Calculated properties

## defect chalcopyrite zinc indium telluride
HSEsol results
formation energy per atom: -0.48 eV per atom

## rhombohedral Ir2Fe3 (R-3m)
DFT-r2SCAN results
formation energy per atom: -0.09 eV per atom

## tetragonal BaCu2B2O6 (I4/mcm)
DFT-r2SCAN results
formation energy per atom: -2.09 eV per atom

## tetragonal NaFeAs (sodium iron arsenide) (P4/nmm)
DFT-PBE results
formation energy per atom: -0.31 eV per atom